Computed values

compound & case & functional & remark & potential energy of interaction with the atoms 1 Å apart [eV] & potential energy of interaction with the atoms 1.1 Å apart [eV] \\
\hline
isolated neutral Hf–Tl diatomic system & lowest state found, referenced to the free atoms & scalar-relativistic PBE0 & not checked against measurements & 325.6 & 207.3 \\